Computed values

The Oᵢ–Hf_La center in hexagonal lanthanum sesquioxide [P3̄m1, #164] (charge +2, spin 1/2, about C1 symmetry, nucleus: La with 7 O at 2.35 to 2.75 Å, 2.75 Å from the atom with the most spin) was studied in r2SCAN on HSE06 geometries (remark: the isotropic part lacks core polarization), where its isotropic ¹³⁹La hyperfine coupling a equals -25.4 MHz and its axial ¹³⁹La hyperfine coupling b (A∥ = a + 2b) equals -1.45 MHz. Within HSE06, the Y_Hf–La_Hf center in hafnium zirconate (HfZrO₄) [Pc, #7] (polar orthorhombic phase, Hf and Zr in alternate (001) planes, charge -1, spin 1/2, about C1 symmetry, nucleus: La with 8 O at 2.29 to 2.98 Å, part of the defect, 2.29 Å from the atom with the most spin) (remark: this charge is never the stable one; the isotropic part lacks core polarization) is found to have an isotropic ¹³⁹La hyperfine coupling a of 134 MHz and an axial ¹³⁹La hyperfine coupling b (A∥ = a + 2b) of 52.7 MHz.